Calculated properties

Crystal & Symmetry & System & Method & Remark & Result & experiment \\
\hline
CSi3 & Pm & In substituting for Si (site 9 of 9), 1 in 18 & MACE-MPA-0 (machine-learned potential) & - & substitutional energy 0.71 eV & - \\
NiAs-type NiBi & P63/mmc & neutral Ni vacancy, 32-atom cell & DFT-r2SCAN & - & average DOS within approximately ±0.4 eV of the Fermi level 0.612 states/eV per atom & - \\
RuPt4 (110) surface & I4/mmm, no. 139 & thickness t = 3.9 Å & DFT-PBEsol & - & average DOS within approximately ±0.2 eV of the Fermi level 1.528 states/eV per atom & - \\
Co2B & I4/mcm & (101) surface, 6.5 Å film & MACE-MPA-0 (machine-learned potential) & - & surface energy σ 2.69 J m-2 & - \\
VPdNi2Ge2 & P4mm & - & SevenNet-l3i5 (machine-learned potential) & - & atomic volume 13.5 Å^3/atom & - \\
GeCrTe3 & R-3, no. 148 & ultrathin sheet, layer number N = 1 & PBE+D3(BJ) & - & magnetization M 0.60 Bohr magnetons per atom & - \\
PtTe (10-11) surface & R-3m, no. 166 & thickness t = 6.8 Å & DFT-PBEsol & - & surface energy σ 0.68 J m-2 & - \\
YSc2InAlN5 & Imm2, no. 44 & - & DFT-PBEsol & doubtful: the cell and its end members may not have kept one structure & energy relative to the composition-weighted average of Sc3InAlN5 and Y3InAlN5 in their Imm2 forms 4.2 meV per atom & - \\
PdZnAl4 & I222, no. 23 & (100) biaxial strain, ε∥ = -1.2% & PW91 & - & average DOS within approximately ±0.4 eV of the Fermi level 0.349 states/eV per atom & - \\
Mg4SnGeSi2N8 & P1, no. 1 & - & r²SCAN+D3(BJ)-ATM & doubtful: it includes the strain energy of another functional's geometry & energy relative to the composition-weighted average of Mg2GeSiN4 and Mg2SnSiN4 in their P21 forms 5.672 meV per atom & - \\
HfSiO4 (110) surface & F-43m, no. 216 & thickness t = 11.7 Å & HSE06@PBE & - & calculated lowest direct bandgap 2.571 eV & - \\
LiAlGe & F-43m & P substituting for Ge, 1 in 16 & WC & - & average DOS within approximately ±0.4 eV of the Fermi level 0.096 states/eV per atom & - \\
TaV2 Laves phase & Fd-3m, no. 227 & neutral interstitial N, 24-atom supercell & r²SCAN+SOC & doubtful & average DOS within approximately ±0.4 eV of the Fermi level 0.677 states/eV per atom & - \\
AlBN2 (010) surface & Cm, no. 8 & thickness t = 8.2 Å & HSE06@PBE & - & calculated VBM–CBM gap 3.22 eV & - \\
LuOs3B2 & P6/mmm & P substituting for B, 1 in 12 & DFT-r2SCAN & - & average DOS within approximately ±0.4 eV of the Fermi level 0.529 states/eV per atom & - \\
TiSnSe & P3m1, no. 156 & In replacing Sn, 25% In substitution & WC & - & average DOS within approximately ±0.4 eV of the Fermi level 0.617 states/eV per atom & - \\
Hf2Zr2Te4Se3S & - & ultrathin sheet & DFT-PBE & - & alloy formation energy referenced to the corresponding Hf2Zr2Se3S5 and Hf2Zr2Te5Se3 sheets 3.565 meV per atom & - \\
HfZrTiWSi8 & P2, no. 3 & - & PET-MAD-S 1.6 (machine-learned potential) & - & enthalpy of formation -0.41 eV per atom & - \\
2H-SnS2 & P-3m1, no. 164 & ultrathin sheet, 3L & PET-OMAD-S+D3(BJ) (machine-learned potential) & - & cleaving energy 0.52 J m-2 & - \\
BiTaSe4 & - & sheet & SCAN & - & calculated VBM–CBM gap 0.00 eV & - \\
CdSn5O6 & Pmm2, no. 25 & - & DFT-r2SCAN & doubtful: it includes the strain energy of another functional's geometry & enthalpy of formation -1.29 eV per atom & - \\
Hg2ZnTeS2 (100) surface & Imm2, no. 44 & thickness t = 4.3 Å & DFT-r2SCAN & - & surface energy σ 0.18 J m-2 & - \\
Cs2BrI & P4/mmm & (110) surface, 6.2 Å film & HSE06@PBE & - & calculated VBM–CBM gap 4.61 eV & - \\
Cd4ZnTe5 & Cm & - & DFT (LDA) & - & calculated largest gap near EF 0.400 eV; calculated energy gap between occupied and unoccupied states 0.400 eV & Cd0.8Zn0.2Te (alloy, F-43m): optical gap 1.57 eV (300 K, transmission cut-on energy, optical transmission) \\
HfZrGeSiO8 & I-4 & - & DFT-PBEsol & - & density 6.896 g/cm3; mean NN distance 1.788 Å; unit-cell edge length a 4.791 Å; cell parameter along the c axis 10.46 Å; mean Zr–neighbor distance (8 nearest neighbors) 2.201 Å; mean Hf–neighbor distance (8 nearest neighbors) 2.176 Å & - \\
AgAl3 & Cmmm, no. 65 & - & DFT-PBEsol & - & unit-cell edge length a 5.642 Å; lattice constant b 8.004 Å; cell parameter along the c axis 2.885 Å & - \\
CdZnSnO4 & Pmma & neutral O vacancy (3-fold site), 28-atom cell & DFT-PBE & - & calculated largest gap near EF 0.599 eV; calculated energy gap between occupied and unoccupied states 0.599 eV & - \\
Hf2TiMoC4 (010) surface & C2/m, no. 12 & thickness t = 4.7 Å & DFT-PBEsol & - & mean NN distance 2.126 Å; film thickness (nucleus to nucleus) 3.241 Å; minimum distance between any two atoms 2.054 Å & - \\
NiCu (100) surface & C2/m, no. 12 & thickness t = 9.9 Å & DFT-PBEsol & - & mean NN distance 2.407 Å; film thickness (nucleus to nucleus) 8.621 Å; minimum distance between any two atoms 2.342 Å & - \\
ordered Sn0.5Ge0.5O2 (010) surface & Cmmm, no. 65 & thickness t = 9.8 Å & PBE+D3(BJ) & doubtful: it includes the strain energy of another functional's geometry & surface energy σ 1.34 J m-2 & - \\
HfZr2CN2 & P3m1, no. 156 & - & DFT-PBE & - & average DOS within approximately ±0.4 eV of the Fermi level 0.297 states/eV per atom & - \\
CdSnS2 & R3m, no. 160 & ultrathin sheet, 3L & PBE+D3(BJ) & - & mean NN distance 2.549 Å; geometric thickness (center to center of the outermost atoms) 19.94 Å; average spacing between adjacent layers 7.549 Å & - \\